| Crystal | Symmetry | System | Functional | Volume per atom [Å^3/atom] |
|---|---|---|---|---|
| NbScPS2 | R3m | -1% biaxial strain in the (0001) plane | optB88-vdW | 19.4 |
| Si2GeO6 | C2 | -1% uniaxial strain along [010] | PBE | 13.4 |